Simulation summary

At the r²SCAN+rVV10 level, the etch step (*Ge)3GeF + MeOH(g) → (*Ge)3Ge(OCH3) + HF(g) (MeOH replacing F) on Ge(111) whose top-layer Ge atoms each carry one F (A = 1.25 nm² per surface cell) shows a new Ge–O bond length in the product of 1.76 Å.